Simulation summary

According to SevenNet-0 (machine-learned potential), MoNTa (100) (P4/nmm) (film 7.7 angstroms in thickness) has a surface energy per unit area of 2.46 J/m^2.

According to GGA-PBEsol, the (110) surface of gupeiite (Fe$_{3}$Si) (film 3.9 angstroms in thickness) has a density of states within about 0.2 eV of the Fermi energy of 1.110 states/eV per atom, a spin polarization ratio near the Fermi energy of -40.22 % and a largest single-site spin moment (m$_{max}$) of 2.567 μ_B.

According to PET-MAD-S 1.6 (machine-learned potential), MoN (11$\bar{2}$0) (P6$_{3}$/mmc) (film 7.1 angstroms in thickness) has a surface energy per unit area of 2.48 J/m^2.

At the PBE+D3(BJ) level, RhTe$_{2}$ (C2/m) shows a lattice constant a of 6.779 Å, a lattice constant b of 3.911 Å, a lattice constant c of 5.261 Å, a calculated density of 8.525 g/cm^3, a mean nearest-neighbour distance of 2.646 Å and a mean interatomic distance between rhodium and its 6 nearest neighbouring atoms of 2.646 Å. In experiments on RhTe2 (pyrite, Pa-3), the density is 8.84 g/cm³ (polycrystal).

At the r²SCAN level, AlGaN$_{3}$Sc (C2/c) shows a computed band gap of 2.44 eV.

According to SevenNet-l3i5+D3(BJ) (machine-learned potential), O$_{6}$P$_{2}$Zn (001) (C2/c) (film 7.1 angstroms in thickness) has a surface energy per unit area of 1.30 J/m^2.

At the r²SCAN level, a neutral Ti antisite on the Si site (Ti$_\text{Si}$) (site 2 of 3) in ordered TiSi$_{0.75}$Ge$_{0.25}$ (P2/m) (32-site supercell) shows a density of states within about 0.4 eV of the Fermi energy of 0.617 states/eV per atom.

At the DFT-LDA level, a neutral Ga self-interstitial (Ga$_\text{i}$) in ordered GaTe$_{0.5}$Se$_{0.25}$S$_{0.25}$ (P3m1) (32-site supercell) shows a computed E$_{LUMO}$ − E$_{HOMO}$ of 0.000 eV.

At the DFT-LDA level, CN$_{2}$Ti$_{3}$ (10$\bar{1}$0) (P$\bar{3}$m1) (film 5.2 angstroms in thickness) shows a work function φ of 4.07 eV.

At the GGA-PBEsol level, a neutral vacancy on the C sublattice (V$_\text{C}$) (next to 2 Hf and 4 Ta) in C$_{2}$HfTa (P4/mmm) (32-site supercell) shows a density of states within about 0.4 eV of the Fermi energy of 0.243 states/eV per atom.

At the GGA-PBEsol level, Al$_{2}$Pd (111) (Fm$\bar{3}$m) (film 10.3 angstroms in thickness) shows a work function φ of 4.26 eV.

According to PW91, Al$_{3}$AsP$_{2}$ (010) (Imm2) (film 5.9 angstroms in thickness) has a computed E$_{g}$ (direct) of 0.580 eV.

At the DFT-LDA level, CdHg$_{2}$SeTe$_{2}$ (P3m1) shows a computed E$_{LUMO}$ − E$_{HOMO}$ of 0.000 eV.

At the rVV10 level, a sheet of S$_{3}$Ti (P2$_{1}$/m) (3L) shows an IP of 5.54 eV.

According to LAK, the (100) surface of InAl2AsSb2 (I-4m2) (8.6 Å film) has an IP of 4.86 eV.

According to MACE-MPA-0 (machine-learned potential), the (11-20) surface of Li2SnN2 (P-3m1) (4.9 Å film) has a surface energy per unit area of 1.37 J/m^2.

According to r²SCAN, Hf$_{2}$NiPt$_{5}$Si$_{8}$ (Pm) has a formation energy of -0.51 eV/atom.

According to SevenNet-0 (machine-learned potential), a neutral vacancy on the Sc sublattice (V$_\text{Sc}$) in O3-NaO$_{2}$Sc (28-atom cell, μ$_{i}$ = μ$_{i}$(pure element)) has a formation energy E$_{f}$ of 12.91 eV.

At the SevenNet-0 (machine-learned potential) level, ordered Cs$_{0.5}$Rb$_{0.5}$O (Imm2) shows a V/N of 25.9 Å³/atom.

At the optB88-vdW level, NbSe$_{4}$W (Cm) shows a computed band gap of 0.00 eV.

According to rev-vdW-DF2, a neutral vacancy on the C sublattice (V$_\text{C}$) in CNNbTa (R3m) (28-atom cell, μ$_{i}$ = μ$_{i}$(pure element)) (remark: doubtful: it includes the strain energy of another functional's geometry) has a formation energy E$_{f}$ of 1.28 eV.

According to HSE06@PBE, a neutral In antisite on the Al site (In$_\text{Al}$) in ordered In$_{0.5}$Al$_{0.5}$N (Pmc2$_{1}$) (32-site supercell) has a computed maximum bandgap in the neighbourhood of the Fermi energy of 2.213 eV and a computed E$_{LUMO}$ − E$_{HOMO}$ of 2.213 eV. In experiments on In0.5Al0.5N (alloy, wurtzite, P63mc), the optical gap is 2.56 eV (film, sputtered on sapphire, degenerate n-type 10^20-10^21 cm-3, Burstein-Moss shifted).

At the GGA-PBE level, a sheet of SSb$_{2}$SeTe (R3m) (2L) shows a computed E$_{g}$ (direct) of 0.414 eV.

According to r²SCAN, Al$_{10}$CuTa (P$\bar{1}$) has a density of states within about 0.4 eV of the Fermi energy of 0.405 states/eV per atom.

According to GGA-PBE, MnNiSeTe (11$\bar{2}$0) (P3m1) (film 3.9 angstroms in thickness) (remark: doubtful) has a net magnetization of 0.77 Bohr magnetons per atom.

At the revPBE level, Li$_{3}$Te$_{3}$Tl (Pm$\bar{3}$m) shows a density of states within about 0.4 eV of the Fermi energy of 0.415 states/eV per atom.

According to GGA-PBE, CaV2O6 (C2/m) has a V/N of 15.7 Å³/atom.

According to GGA-PBE, ordered Ga$_{0.5}$Al$_{0.5}$P (11$\bar{2}$0) (R3m) (film 7.8 angstroms in thickness) has a mean nearest-neighbour distance of 2.353 Å, a film thickness measured between the outermost atomic centers of 6.257 Å and a smallest interatomic separation of 2.342 Å.

According to PW91, substitutional Se on the Sb site (Se$_\text{Sb}$) (site 2 of 2) in BiIn$_{5}$Sb$_{4}$ (Imm2) (25% Se substitution) has a computed E$_{LUMO}$ − E$_{HOMO}$ of 0.000 eV.

At the GGA-PBEsol level, Cs$_{2}$I$_{6}$Zr (111) (Fm$\bar{3}$m) (film 13.3 angstroms in thickness) shows an E$_{vac}$ − E$_{CBM}$ of 3.80 eV.

According to PBE+U, the (010) surface of brookite TiO2 (Pbca) (4.6 Å film) (remark: doubtful: it includes the strain energy of another functional's geometry) has a surface energy per unit area of 0.94 J/m^2. Experimentally, TiO2 (brookite, Pbca) has a mean surface energy of 1 J/m² (calorimetry).

At the GGA-PBE level, IrRu (110) (P4/mmm) (film 7.6 angstroms in thickness) shows a density of states within about 0.2 eV of the Fermi energy of 1.147 states/eV per atom.